amorphous In-Ga-Zn oxide (In:Ga:Zn = 2:1:1), Zn atom (bonded to 4 O; to 5 O without the defect; 3.64 Å from the defect) at an O vacancy holding one H (charge -1; as H on metal; the missing O was bonded to 1 In, 1 Ga and 1 Zn; nearest metals Zn at 1.5 Å, Ga at 1.8 Å, In at 2.0 Å, Ga at 2.7 Å and Zn at 3.5 Å) by DFT-r2SCAN (remark: such values missed their lab check; a learned potential made the glass; the structure isn't a minimum in HSE06; it may ionize in a larger cell; metals trap two of the electrons, and in HSE06 such forms are almost never as stable as charge +1) → QCC C_Q for Zn-67 -25.0 MHz, electric-field-gradient (EFG) asymmetry η 0.35
wurtzite (B4) ZnO with a bare (10-10) surface, C atom (in C2H6N; bonded to 3 H and N; one of 2 alike) of the adsorbed product of the step Zr(NMe2)4 → Zr(NMe2)3* + NMe2*, coverage 0.75 × 10¹⁴ cm⁻² by r2SCAN on r2SCAN+rVV10 geometries (remark: the product may have lower forms) → ground-state partial charge on C from Bader analysis 0.33 e, final-state Bader charge of C, including the core-hole charge -0.75 e, Bader electrons gained by the adsorbate upon core-hole creation (overestimates the charge transfer) 0.20, range of initial-state C 1s core-level shifts among like atoms (max − min) 0.14 eV
isolated Ge adatom on siloxane-terminated α-quartz SiO2(0001) by transition-state theory on rev-vdW-DF2 with r2SCAN+rVV10's prefactor (remark: the same calculation in r2SCAN+rVV10 missed its lab check on barriers; the prefactor is assumed, and may be tenfold off; only a scale, as the barrier is under 3 kT) → rate constant k_hop(400 °C) per path, second easiest direction 1.6e+11 s⁻¹
α-Ga2O3 (R-3c) doped with Ce on 6.25% of the Ga sites (2.6×10²¹ cm⁻³), periodic dopants in charge state q = 0, undoped lattice parameters from r2SCAN, w/o SOC by DFT-r2SCAN (remark: not checked against measurements; dopant states pin the Fermi level, so the carrier count is an estimate) → magnetic moment per dopant atom 0.92 μ_B, local magnetic moment of Ce 0.82 μ_B, spin magnetic moment on the atoms coordinating Ce -0.03 μ_B
reaction TiCpCl3* → Ti(cyclo[CCHCHCHCH])Cl3* + H* on Al-terminated γ-TiAl(110) precovered with 17.5 Al per nm², supercell area of 1.37 nm² by RPBE//rev-vdW-DF2 (remark: the barrier may be too low, as DFT didn't follow the whole path; the saddle is mainly another motion than the bond's breaking; it binds differently on the clean surface) → change in transition-state energy from the clean surface, with both energies relative to the gas -0.23 eV
the gas-phase protolysis Si(CH3)3(OCH3) + CH3OH → Si(CH3)2(OCH3)2 + CH4 by transition-state theory with Eckart tunneling on r2SCAN-D4//ωB97X-D3(BJ) (remark: the same calculation in ωB97M-V missed its lab check on rates) → log10 k at 100 °C (high-pressure limit, k in cm³ molecule⁻¹ s⁻¹) -36.5, log10 k at 200 °C (high-pressure limit, k in cm³ molecule⁻¹ s⁻¹) -32.0, log10 k at 300 °C (high-pressure limit, k in cm³ molecule⁻¹ s⁻¹) -29.0, log10 k at 400 °C (high-pressure limit, k in cm³ molecule⁻¹ s⁻¹) -26.8
bare β-Si3N4(0001), C atom (bonded to H, 2 C and Ru; one of 6 alike) of intact adsorbed Ru(EtCp)2, coverage 0.67 per nm² by PBEsol ΔSCF on r2SCAN+rVV10 geometries (remark: not checked against measurements; the surface is metastable, as it has a lower form; partly dissociated, with a bond stretched by over 18%) → core-level C 1s binding-energy shift (relative to C bonded to H, 2 C and Ru in gaseous Ru(EtCp)2, a mean over 6 such atoms) 0.39 eV
In interstitial in a-HfO2, E_F at midgap by PBEsol on r2SCAN geometries (remark: not checked against measurements; a learned potential made the glass) → most stable charge state 3 e